Computed values

We ran ωB97M-V//ωB97X-D3(BJ) on the gas-phase reaction HfCpCl3 + Si(OOH)(OSiH3)3 → Hf(OOSi(OSiH3)3)CpCl2 + HCl (second reactant: a molecular model of a hydroperoxide; surface modeled: silica) (remark: not checked against measurements; another of the model's groups binds in the highest saddle, which may lie too low) and found that its Δ‡H at 298 K (singlet PES, referenced to separated reactants) is -20.0 kJ mol⁻¹.
When the gas-phase conversion of MoO2Cl2 to MoO2(SiCl3)Cl via silylation by SiHCl3 with release of HCl is calculated with PW6B95-D3(BJ)//ωB97X-D3(BJ) (remark: not checked against measurements), the Δ‡H at 298 K (singlet PES, referenced to separated reactants) is 169.8 kJ mol⁻¹.
We ran ωB97M-V//ωB97X-D3(BJ) on the gas-phase ion-pair formation e⁻ + GeH2(NH2) → GeH2⁺ (as loosely held pieces) + NH2⁻ + e⁻ (remark: not checked against measurements) and found that its minimum energy thermochemically required for the reaction at 0 K is 10.55 eV.
We ran r2SCAN+rVV10 on a full inhibitor layer of 1,3-dimethylimidazol-2-ylidene (bound by IMe + H* → C5H9N2*) on non-crystalline SiO2 with 4.1 surface OH groups per square nanometer (0.7 molecules per nm² in a 1.45 nm² surface cell) (remark: one more molecule would fit; one patch of a glass that a learned potential made; the slab has a lower form) and found that its mean Q_Bader of a molecule's largest adsorbed fragment is 0.94 e and its change in cell dipole moment relative to the uninhibited surface, positive with the positive end outward is 0.41 e Å.
We ran r2SCAN+rVV10 on the reaction Si-O + H2O → Si-OH + H-O of one molecule with one Si-O bond in borophosphosilicate glass with a 3:2:14 molar ratio of boron to phosphorus to silicon (model composition Si28B6P4O75) (at one 1.66 Å bond picked for a low transition state, with the attacked Si bonded to 4 O, and the leaving O to 1 P and 1 Si at an angle of 123° to the bond, in the product) (remark: the glass is a bond-switching model; other bonds change too; the molecule splits at another bond first) and found that its distance of the departing oxygen atom from the attacked silicon atom is 2.83 angstrom, its r(Si_attacked–O_molecule) is 1.64 angstrom, its distance d(O–H) between the molecule's O and the H being transferred is 1.51 angstrom and its O(leaving)–H(transferred) distance is 1.02 angstrom.
We ran PBEsol ΔSCF on r2SCAN+rVV10 geometries on a C atom (bonded to 3 H and Si; one of 3 alike) of intact adsorbed SiMe3(NMe2) on OH-terminated anatase TiO2(001) (4.7 terminal OH nm⁻²) (adsorbate coverage of 0.78 per nm²) (remark: its lab check passed, but had no case like this; the real surface's full reconstruction is left out; at best metastable, as a reacted form is lower) and found that its BE(C 1s) relative to E_vac of the surface prior to adsorption (single-line experimental calibration) is 289.29 eV.
When cyclo[C(C(CH3)2)CH(O)CHC(CH2)CHCH] adsorbed on Ru(0001) is calculated with r2SCAN+rVV10//rev-vdW-DF2 (remark: the same calculation in rev-vdW-DF2 missed its lab check), the formation energy E_f with respect to gaseous CH4, H2O and H2 is 8.12 eV.
When an O atom (bonded to 3 In and 1 Zn at 2.10 to 2.19 Å) in amorphous In-Ga-Zn oxide (In:Ga:Zn = 3:1:2) (defect-free, quenched sample 3) is calculated with r2SCAN with semicore states (remark: such values missed their lab check; a learned potential made the glass), the C_Q(¹⁷O) is -1.20 MHz.
We ran PBEsol + Boltzmann transport with a constant mean free path on Pd2YGe [Pnma] (r²SCAN geometry, cell setting with c < b < a) (remark: not checked against measurements) and found that its transverse orbital magnetoresistance Δρ/ρ at Bλ = 100 T nm (averaged over three axes) is 2.3 %, its transverse orbital magnetoresistance Δρ/ρ at Bλ = 1000 T nm (averaged over three axes) is 65 %, its longitudinal orbital magnetoresistance Δρ/ρ at Bℓ = 100 T nm, averaged over three axes is 0.91 % and its longitudinal orbital magnetoresistance Δρ/ρ at Bℓ = 1000 T nm, averaged over three axes is 16 %.
We ran r2SCAN+rVV10 on the ligand transfer F* + SiCl4 → Cl* + SiFCl3, which hands Cl to a top Al atom (originally bonded to 6 F; already with 1 Cl in place of as many F) on 6-coordinate surface site on α-AlF3(01-12) (1.92 nm² supercell) (remark: not checked against measurements; the product has a lower form) and found that its energy of reaction between the separated reactants and the separated products is 1.68 eV and its energy change on desorption of the gaseous product is 1.28 eV.
When the surface reaction hfac(ads) + HCOOH(ads) → Hhfac(ads) + HCOO(ads) on Rh(111) (Hhfac: hexafluoroacetylacetone (enol), hfac: hexafluoroacetylacetonate) is calculated with rev-vdW-DF2 (remark: this method missed its lab check; a lower minimum lies just before the saddle; the top lies below the separated reactants or products), the transition-state energy relative to the separately adsorbed reactants is -0.04 eV.
We ran HSE06 on wurtzite-type GaN containing Hf at 6.25% of cation sites and charge-balancing cation vacancies at 2.08% of cation sites (0 GPa, Ga44Hf3N48 quasirandom supercell, single configuration, one polar domain) (remark: not checked against measurements) and found that its elastic stiffness constant C11 is 334 GPa, its elastic stiffness constant C12 is 131 GPa, its elastic stiffness constant C13 is 99 GPa, its elastic stiffness constant C33 is 350 GPa and its elastic stiffness constant C44 is 91 GPa.